Computed values

[HSE06] Cu2MgGeTe4 (I-42m): theoretical VBM–CBM gap = 0.98 eV
[r2SCAN] rhombohedral Ba8Hf3Zr5O24 (R-3m): theoretical VBM–CBM gap = 3.83 eV
[HSE06] monoclinic Cu2CdSnTe3S (Cm): theoretical VBM–CBM gap = 0.73 eV
[r2SCAN] Cs3Bi2V3O12 (P63): theoretical VBM–CBM gap = 3.70 eV
[HSE06] tetragonal calcium acetylide (I4/mmm): theoretical VBM–CBM gap = 2.61 eV
[HSE06] tetragonal Pb4Ti3VO12 (I4mm): theoretical VBM–CBM gap = 3.33 eV
[HSE06] triclinic TlRh5S8 (P-1): theoretical VBM–CBM gap = 1.25 eV
[HSE06] orthorhombic SnMoO4 (Pnna): theoretical VBM–CBM gap = 1.98 eV